cubic RuPdP in #216
functional: HSE12
density of states within about 0.2 eV of the Fermi level: 0.280 states/eV per atom
mean Fermi velocity: 9.867 10⁵ m/s